First-principles data

r²SCAN predicts that a (1 1 0)-oriented surface of magnesium molybdenum nitride Mg₃MoN₄ [No. 12] (11.2-Å-thick slab) has a surface formation energy of 1.92 J/m².
MS0 gives intermetallic Sc₄Pd₅Ag(1 1 0) [No. 123] (9.3-Å-thick slab) (remark: doubtful: it includes the strain energy of another functional's geometry) a surface formation energy of 1.24 J/m².
HSE06 gives intermetallic FeNiZn₂(1 1 0) [No. 123] (7.4-Å-thick slab) (remark: doubtful: it includes the strain energy of another functional's geometry) a surface formation energy of 1.58 J/m².
PBEsol gives Al₃PAsSb(1 0 0) [No. 20] (8.7-Å-thick slab) a surface formation energy of 1.09 J/m².
LDA predicts that a (1 1 0)-oriented surface of magnesium chromium oxide Mg₂Cr₂O₇ [No. 12] (9.9-Å-thick slab) (remark: doubtful: it includes the strain energy of another functional's geometry) has a surface formation energy of 0.92 J/m².
TM predicts that the (110) surface of Ti2CrZn [P4/mmm] (8.7 Å film) (remark: doubtful: it includes the strain energy of another functional's geometry) has a surface formation energy of 2.55 J/m².
r²SCAN predicts that a (1 1 0)-oriented surface of cobalt nickel arsenide Co₂Ni₃As₂ [No. 72] (10.0-Å-thick slab) has a surface formation energy of 1.48 J/m².
EAM (force field) gives intermetallic Ti₂Pt₂Pd(1 0 0) [No. 127] (7.3-Å-thick slab) a surface formation energy of 1.52 J/m².